Calculated properties

## L10 FePt (P4/mmm), (100) surface
r2SCAN results
work function: 4.51 eV

## Sn2Th(131) surface (No. 63)
r2SCAN results
work function: 3.83 eV

## La3Si(001) surface (No. 86)
PBEsol results
work function: 2.94 eV

## RuIr2 (Immm), (001) surface
r2SCAN results
work function: 4.83 eV

## B2Ti2W(211) surface (No. 127)
r2SCAN results
work function: 4.07 eV

## CePd7Au4 (P-1), (-121) surface
r2SCAN results
work function: 4.51 eV

## Ni5Si(113) surface (No. 123)
r2SCAN results
work function: 4.96 eV

## Al8Mn4U(001) surface (No. 139)
r2SCAN results
work function: 3.67 eV

## AlN3Sc4(10-10) surface (No. 194)
r2SCAN+rVV10 results
work function: 3.04 eV

## In2La3(112) surface (No. 71)
r2SCAN results
work function: 3.09 eV

## PSe4Th5(110) surface (No. 139)
r2SCAN results
work function: 2.65 eV

## SrAg5 (P6/mmm), (30-31) surface
r2SCAN results
work function: 3.50 eV